Within RPBE ΔSCF on r²SCAN+rVV10 geometries, a C atom (in C8H13Pt; bonded to H and 2 C, and to 3 Mo of the surface; one of 2 alike) of the adsorbed product of the step Pt(MeCp)Me3 → Pt(MeCp)Me2* + Me* on bare Mo(110) (coverage 0.89 per nm²) (remark: not checked against measurements; the product may have lower forms) is found to have a core-level C 1s binding-energy shift (relative to C bonded to H, 2 C and Pt in gaseous Pt(MeCp)Me3, C-C 1.43 Å, C-Pt 2.33 Å, after adding the adsorbate-free surface's work function) of -1.12 eV.

Within r2SCAN meta-GGA, As_Ga-Te_As in zinc-blende gallium(III) arsenide (in its lowest form at each charge) is found to have a V_rel (q = 0) of 19.5 Å^3, a rate of change of formation energy with (001) in-plane biaxial tensile strain at charge 0 of -101 meV/%, a strain derivative of the defect formation energy for uniaxial stress along [110] (tensile strain positive), charge state 0, minimum over defect orientations of -51 meV/% and a maximum ∂E_form/∂ε over orientations, uniaxial tension along [110] with lateral relaxation, charge state 0 of -48 meV/%.

Within LAK with a full core hole on r²SCAN geometries, an O atom (neighbours Zn at 1.90 Å (which has 4 O), Ga at 1.92 Å (4 O), Zn at 1.96 Å (4 O), In at 2.27 Å (6 O); 2.8 Å from the defect) at an O vacancy (charge +2; the missing O was bonded to 2 In and 1 Zn; nearest metals Zn at 2.4 Å, Zn at 2.6 Å, In at 2.7 Å, In at 3.0 Å and In at 3.1 Å) in amorphous In-Ga-Zn oxide (In:Ga:Zn = 2:1:3) (1 eV broadening, energy scale calibrated to ZnO's measured peak) (remark: not checked against measurements; a learned potential made the glass) is found to have an absolute height of the 1st of 3 peaks in the oxygen K-edge absorption spectrum of 1.10 Mb, a peak absorption cross section at the oxygen K edge (2nd peak out of 3) of 0.91 Mb and an O K-edge XAS peak height (absolute cross section, 3rd of 3 peaks) of 0.39 Mb.

Within r2SCAN meta-GGA, Si migration by the interstitial mechanism in Hf in P63/mmc (remark: not checked against measurements; activation energies built on it missed their lab check) is found to have a barrier to migration parallel to the (001) plane of 1.02 eV and a migration barrier in all three dimensions of 1.41 eV.

Within rev-vdW-DF2, the elementary step CH₃N* → CH₂N* + H* on D0₂₃-type ZrAl₃(110) with Al termination is found to have a breaking C-H bond distance at the TS of 1.76 Å, an imaginary frequency of the transition state (magnitude, rigid slab) of 675 cm-1, a net charge on the adsorbate at the saddle point (Bader partitioning) of -1.98 e and a ΔE_ZPE‡ for the forward reaction of -0.16 eV.

Within LAK ΔSCF on r²SCAN geometries, a Hf atom (bonded to 5 O at 2.10 to 2.23 Å, 1 F at 2.17 Å and 1 W at 3.74 Å; bonded to the added F; 2.6 Å into the orthorhombic Hf0.5Zr0.5O2 from the electrode's outer plane that the polarization points towards) at F on O's site (2.1 Å into the orthorhombic Hf0.5Zr0.5O2 from the electrode's outer plane that the polarization points towards) in a stack of orthorhombic Hf0.5Zr0.5O2 between W(001) electrodes (remark: atoms' shifts narrowly missed their lab check; one small model of the interface; without the defect, a final state screened by an electron from the metal, up to 1 eV under the poorly screened one; a final state screened by an electron from the metal, up to 1 eV under the poorly screened one; the frozen core made Hf's shifts 21% too large in test molecules) is found to have a Hf 4f core-level shift relative to the same atom in the defect-free structure of 0.12 eV.

Within r²SCAN on r²SCAN+rVV10 geometries, an F atom (bonded to Cl; accepting an H bond from O; one of 3 alike) of intact adsorbed ClF3 on Si₀.₅Ge₀.₅(100) with all dimers as OH–Si–Ge–H, alternating in orientation along the row (coverage 0.82 per nm²) (remark: one random arrangement of the alloy; at best metastable, as a reacted form is lower) is found to have a ground-state Bader charge of F of -0.52 e and a range of initial-state F 1s core-level shifts among like atoms (max − min) of 0.35 eV.

*SiH₃N(CH₃)₂ decomposition to *N(CH₃)₂ + *SiH₃ over the Si-terminated (101̄2) facet of TaSi₂ already covered by 6.5 I adatoms per nm² (1.53 nm² cell) was studied in optB88-vdW//rev-vdW-DF2 (remark: the same calculation in rev-vdW-DF2 missed its lab check on clean surfaces' barriers; the surface itself rearranges; the layer rearranges into a higher form than its reference, and a lower one may exist; the search may have missed a lower arrangement of the layer; it binds differently on the clean surface), where its transition-state energy relative to that on the clean surface, both referenced to the gas phase equals 3.79 eV.

Scandium on the silicon site paired with vanadium on the silicon site in 4H-carborundum (in its lowest form at each charge) was studied in DD-r²SCAN (remark: not checked against measurements), where its trace of the relaxation volume tensor for q = -1, E_F at the VBM equals 13.7 Å^3, its relaxation volume in charge state -1 with the Fermi level at the conduction band minimum equals 13.2 Å^3, its ∂E^f/∂ε_biax, (001) plane, tensile ε > 0, q = -1, E_F = VBM equals -383 meV/%, its lowest slope of formation energy vs. tensile strain among defect orientations, uniaxial stress along [100], charge -1, Fermi level at the valence band maximum equals -173 meV/% and its max. dE_f/dε over orientations (uniaxial stress ∥ [100], tensile ε > 0, q = -1, E_F = E_VBM) equals -122 meV/%.

Within HSE06 ΔSCF on r²SCAN+rVV10 geometries, a surface Zr atom (bonded to 6 O, and to N of the adsorbate; 1.4 Å below the adsorbate-free surface's top heavy atom; one of 2 alike) beside intact adsorbed Hf(NEtMe)4 on hydroxylated monoclinic ZrO₂ (1̄11) facet with 4.5 μ-OH groups per nm² (coverage 0.75 per nm²) (remark: its lab check passed, but had no case like this; at best metastable, as a reacted form is lower; a bond of the surface opens; less sure for a transition metal in a compound) is found to have a Zr 3d5/2 binding energy shift relative to the substrate peak of 0.02 eV.

Ta substituting for Al at the Σ11 (113)[1-10] symmetric tilt grain boundary in L12 Al3Sc (1.81 solute atoms per nm²) was studied in r²SCAN + Landauer transport (remark: this method missed its lab check on pure metals' clean boundaries; may not be converged), where its Δγ_GB (specific resistance change from the clean GB) equals 0.020 fΩ m², its areal resistance equals 1.76 fΩ m², its average probability of electron reflection equals 50.2 % and its area-normalised Landauer conductance, G/A equals 0.2852 ×10¹⁵ S/m².

C_O-Ti_Hf in monoclinic hafnium dioxide (charge -1, spin 1/2, on the O site with 4 Hf at a mean 2.20 Å, about C1 symmetry, nucleus: Hf with 6 O at 2.03 to 2.28 Å and 1 C at 2.25 Å, 2.25 Å from the atom with the most spin) was studied in PBEsol on HSE06 geometries (remark: hardly checked against measurements for such a metal; this charge is never the stable one; the isotropic part lacks core polarization), where its isotropic hyperfine coupling constant of ¹⁷⁷Hf equals 28.9 MHz and its dipolar ¹⁷⁷Hf hyperfine coupling constant T (A∥ = a_iso + 2T) equals 4.34 MHz.

Within HSE06-D3(BJ)//r²SCAN+rVV10, the reaction (O)2Zr(NMe2)2* + H2O → (O)2Zr(NMe2)(OH)* + HNMe2 (co-reactant's ligand exchange; following O-H* + Zr(NMe2)4 → O-Zr(NMe2)3* + HNMe2 and then O-H* + O-Zr(NMe2)3* → (O)2Zr(NMe2)2* + HNMe2; the grafted Zr is bonded to two O and one OH of the surface) on amorphous SiO₂ surface with 4.1 OH groups per square nanometer (1.45 nm² cell) (remark: one patch of a glass that a learned potential made) is found to have a computed E_LUMO − E_HOMO of the thin slab before the step (surface states counted) of 5.06 eV, an E_HOMO − E_vac of the slab before the reaction step of -6.12 eV, a pre-reaction slab LUMO (vs. vacuum) of -1.06 eV, a computed E_gap (thin slab, incl. surface states, TS) of 4.56 eV, a computed post-reaction bandgap of the thin slab with surface states included and any volatile product desorbed of 5.16 eV and an E_HOMO − E_vac of the slab after the reaction step with any gaseous product removed of -6.34 eV.

zinc substituting for silicon near the interface of amorphous SiO₂ on amorphous InGaZnO₄ (0.5 Å into the amorphous SiO2 from interface 2, at a site bonded to 4 O) was studied in HSE06 hybrid DFT (remark: one site in one model; includes a wider rearrangement of the stack; not converged with the cell's size; this method missed its lab check; includes rebonding), where its charge transition level above the a-InGaZnO₄ VBM for -1 → -2, at the fixed geometry of the initial charge state equals 2.95 eV, its lattice relaxation energy following the vertical -1 → -2 transition equals 1.51 eV, its charge transition level above the a-InGaZnO₄ VBM for -2 → -1, at the fixed geometry of the initial charge state equals 0.28 eV, its lattice relaxation energy following the vertical -2 → -1 transition equals 1.17 eV and its mass-weighted atomic displacement on charge capture or emission, ΔQ (-1/-2) equals 6.6 amu^½ Å.

An O atom (bonded to 1 Ga and 3 Zn at 1.84 to 2.14 Å) (the lower in coupling of 2 such) in Ga-Zn-O in the amorphous phase (Ga:Zn at. ratio 1:5) (defect-free, quenched sample 3) was studied in LAK on r²SCAN geometries (remark: such values missed their lab check; a learned potential made the glass; the sign means little, as η is near 1), where its ¹⁷O quadrupole coupling constant (C_Q) equals -2.25 MHz.

Within r²SCAN on HSE06 geometries, an Y_Hf center in ordered Hf₀.₅Zr₀.₅O₂ in Pc, monoclinic (polar orthorhombic phase, Hf and Zr in alternate (001) planes, charge +1, spin 1, about C1 symmetry, nucleus: Hf with 7 O at 2.01 to 2.20 Å, 2.2 Å from the atom with the most spin) (remark: a lower, rearranged state exists; the defect's images may have set the spin's place; the isotropic part lacks core polarization) is found to have an isotropic hyperfine coupling constant of ¹⁷⁷Hf of -13.8 MHz and a dipolar ¹⁷⁷Hf hyperfine coupling constant T (A∥ = a_iso + 2T) of -0.34 MHz.

Within TASK, interstitial oxygen close to the interface of amorphous Al₂O₃ with the (001) face of In₂O₃ in the bixbyite structure (0.0 Å into the amorphous Al2O3 from interface 2, bonded to 2 Al + 1 O at charge +2, bonded to 4 In at charge -2) (remark: one site in one model; the glass itself may hold the carrier; not converged with the cell's size; the same calculation in HSE06 missed its lab check) is found to have a +2/0 transition level above the VBM of bixbyite In₂O₃ of 0.59 eV.

A W_Al center in ordered In₀.₂₅Al₀.₇₅P in P4̄3m, cubic (an ordered alloy) was studied in HSE06 hybrid DFT, where its closest tungsten–phosphorus distance, charge state -1 equals 2.43 Å and its off-center distance of the W dopant, charge state -1 equals 0.01 Å.

Within PW6B95-D3(BJ)//ωB97X-D3(BJ), gaseous Rh(OH)Cl2 (remark: a ground state's spin is unsure) is found to have a triplet energy relative to the singlet state of 5.3 kJ mol⁻¹.

diffusion of the O interstitial or interstitialcy in bulk rock-salt TiN was studied in DFT (PBEsol) (remark: not checked against measurements), where its energy barrier for migration equals 0.84 eV.

Within PBEsol on r²SCAN geometries, vacancy-assisted osmium migration in zirconium monocarbide (ZrC) in Fm3̄m, cubic (on C's site, paired with a vacancy of C) (remark: the same calculation in r2SCAN missed its lab check) is found to have an E_a for diffusion at constant c_v of 1.28 eV.

a single W adatom at a B step (with a triangular microfacet) of Mg(0001) was studied in r²SCAN+rVV10 (remark: this method missed its lab check on barriers; the search for paths was incomplete; the adatom is metastable, as it's lower once it enters or rearranges the surface; a saddle lies slightly off the traced path; functionals disagree on its spin), where its migration barrier on the upper terrace, by hopping equals 0.072 eV, its step-edge diffusion barrier (hopping along the step's foot) equals 0.153 eV, its activation energy for hopping down over the step edge, starting at the upper edge equals 0.544 eV, its ESB for a descending hop (descent transition state relative to terrace transition state) equals 0.472 eV, its exchange barrier for interlayer transport down the step, measured from the upper-edge site equals 0.007 eV and its E_ES (exchange), descent saddle relative to terrace saddle equals -0.065 eV.

Within r²SCAN ΔSCF on r²SCAN+rVV10 geometries, an F atom (bonded to Ti of the surface; F-surface Ti 1.77 Å) of reacted XeF2 (split into Xe (with no bond to the surface) and 2 × F (on Ti)) on clean anatase TiO₂(101) surface (coverage 0.86 per nm²) (remark: not checked against measurements; other products may be lower) is found to have a ΔBE(F 1s) vs. F bonded to Xe in XeF₂(g) of -2.06 eV, a F 1s CLS in the initial-state approximation, relative to F bonded to Xe in isolated XeF₂ molecules of -0.45 eV and a final-state relaxation contribution to the F 1s chemical shift from fluorine bonded to xenon in the free XeF₂ molecule of -1.61 eV.

Within G0W0@ωB97X-D3(BJ)//ωB97X-D3(BJ), gaseous InMe2(AsH3) (name: (arsine)dimethylindium) (remark: not checked against measurements) is found to have a binding energy of occupied level 1, counted from the highest, with levels of like energy grouped of 6.3 eV, a binding energy of occupied level 2, counted from the highest, with levels of like energy grouped of 8.6 eV, a binding energy of occupied level 3, counted from the highest, with levels of like energy grouped of 9.1 eV, a binding energy of occupied level 4, counted from the highest, with levels of like energy grouped of 10.1 eV, a binding energy of occupied level 5, counted from the highest, with levels of like energy grouped of 10.3 eV and a binding energy of occupied level 6, counted from the highest, with levels of like energy grouped of 12.6 eV.

An O atom (bonded to 1 In and 2 Ga at 1.85 to 2.06 Å) in amorphous In-Ga oxide (In:Ga = 1:2) (defect-free, quenched sample 3) was studied in LAK on r²SCAN geometries (remark: such values missed their lab check; a learned potential made the glass), where its ¹⁷O quadrupole coupling constant (C_Q) equals 4.92 MHz.

Within r2SCAN meta-GGA, an O atom (bonded to 1 Ga and 2 Zn; 2.89 Å from the defect) at an O vacancy (charge 0; the missing O was bonded to 2 In and 1 Zn; nearest metals In at 1.8 Å, Zn at 2.0 Å, In at 2.1 Å, In at 3.5 Å and Ga at 3.5 Å) in In-Ga-Zn oxide (amorphous, 4:2:3 metal atomic ratio) (remark: not checked against measurements; a learned potential made the glass; with the core hole its sign may differ) is found to have an initial-state contribution to the O 1s binding energy shift from the average over O atoms in the defect-free film of -0.36 eV and an O 1s BE shift (initial state only, same atom, defective minus pristine) of 0.15 eV.

Within PBEsol on HSE06 geometries, Pt_Si-Sn_Si in diamond cubic elemental silicon (charge +1, spin 1/2, about Cs symmetry, nucleus: Si with 4 Si at 2.35 Å, 3.76 Å from the atom with the most spin, mean of 2 alike) (remark: the isotropic part lacks core polarization) is found to have a ²⁹Si isotropic hyperfine coupling constant of -16.1 MHz and a ²⁹Si anisotropic hyperfine parameter b (with A∥ = a + 2b) of -3.72 MHz.

A Zn atom (neighbours O at 1.88, 1.90 and 2.03 Å; H at 1.65 Å; nearest metal Zn at 2.90 Å; 1.65 Å from the defect) at an O vacancy holding one H (charge +1; as H on metal; the missing O was bonded to 1 In and 2 Zn; nearest metals Zn at 1.8 Å, In at 2.1 Å, Zn at 2.4 Å, Zn at 3.4 Å and Zn at 3.5 Å) in amorphous In-Zn oxide (In:Zn = 1:1) was studied in r2SCAN meta-GGA (remark: not checked against measurements; a learned potential made the glass; the structure isn't a minimum in HSE06; without the cell's charged background, about 0.2 eV higher per unit of positive charge; with the core hole its sign may differ), where its initial-state contribution to the Zn 1s binding energy shift from the average over Zn atoms in the defect-free film equals 0.77 eV and its Zn 1s BE shift (initial state only, same atom, defective minus pristine) equals 1.07 eV.

A surface Ta atom (bonded to H and 5 N; 0.5 Å below the adsorbate-free surface's top heavy atom) beside adsorbed atomic H on distorted, bare (100) slab of cubic TaN (coverage 0.65 per nm²) was studied in PBEsol ΔSCF on r²SCAN+rVV10 geometries (remark: its lab check passed, but had no case like this; the thin slab distorts; the surface is metastable, as it has a lower form; the slab is probably too thin, so it may be 0.4 eV off; its calibration, in a metal, may not carry over), where its Ta 4f7/2 binding energy (referenced to the Fermi level, calibrated to one measured line) equals 23.49 eV.

I adatom on Ir(111) precovered with 4.8 I atoms per nm² (1.03 nm² cell) was studied in optB88-vdW//rev-vdW-DF2 (remark: the same calculation in rev-vdW-DF2 missed its lab check on clean surfaces), where its energy of adsorption (negative = exothermic) equals -2.34 eV and its shift in adsorption energy vs. the clean surface (positive if weaker) equals 0.67 eV.

An O atom (neighbours Ga at 1.86 Å (which has 4 O), Ga at 1.88 Å (5 O), In at 2.22 Å (6 O)) in a-InGaZnO₄ cooled at a rate of 270 × 10¹² K/s (defect-free, quenched sample 7, 1 eV broadening, energy scale calibrated to ZnO's measured peak) was studied in LAK with a full core hole on r²SCAN geometries (remark: not checked against measurements; a learned potential made the glass), where its absolute height of the 1st of 3 peaks in the oxygen K-edge absorption spectrum equals 1.53 Mb, its peak absorption cross section at the oxygen K edge (2nd peak out of 3) equals 0.63 Mb and its O K-edge XAS peak height (absolute cross section, 3rd of 3 peaks) equals 0.42 Mb.

Within rev-vdW-DF2, the band of the rock of PH2 bonded to Si (one mode per cell) at the reacting site after the step PH3(g) → PH2* + H* (at the two atoms of one dimer (bare Si and bare Si)) on 2×1 reconstruction of clean Si₀.₇₅Ge₀.₂₅(001) (2.4 nm² cell) (remark: not checked against measurements; the product may have lower forms) is found to have an IR intensity per cell from the dynamic dipole normal to the surface of 2.1 km/mol.